r²SCAN predicts that alpha-dilithium oxide has an electron effective mass of 0.52 mₑ.
GLLB-SC predicts that trigonal C2SiTi (P3m1, trigonal) (+2% uniaxial strain along [0001]) (remark: doubtful) has an electron effective mass of 0.38 mₑ.
revTPSS predicts that tetragonal gallium aluminum nitride GaAl2N3 (I4/mmm, tetragonal) (+1% uniaxial strain along [100]) has an electron effective mass of 0.45 mₑ.
r²SCAN predicts that Pb2CdTe3 (P-3m1) (remark: doubtful: the gap is so narrow that the bands may be inverted) has an electron effective mass of 0.18 mₑ.
PBE+D4 gives MgZn2O3 (I-4m2) an electron effective mass of 0.21 mₑ.
PBE predicts that tetragonal ordered In0.5Al0.5P (P-4m2, tetragonal) (on the lattice of GaAlP2) has an electron effective mass of 0.34 mₑ.
PBEsol predicts that trigonal ordered Ge0.25Si0.75 (P3m1, trigonal) (-1% uniaxial strain along [0001]) (remark: doubtful: the gap is so narrow that the bands may be inverted) has an electron effective mass of 0.27 mₑ.
PBE gives cubic perovskite rubidium trifluorozincate an electron effective mass of 0.43 mₑ.
r²SCAN predicts that cubic zirconium cobalt phosphide ZrCoP (F-43m, cubic) has an electron effective mass of 2.54 mₑ.
LDA predicts that AlBNP (P3m1) (+1% uniaxial strain along [11-20]) has an electron effective mass of 0.42 mₑ.
PBEsol+D3(BJ) predicts that trigonal calcium beryllium phosphide CaBe2P2 (P-3m1, trigonal) has an electron effective mass of 0.42 mₑ.
PBEsol gives tetragonal MgPb2Se2Te (I4/mmm, tetragonal) an electron effective mass of 0.16 mₑ.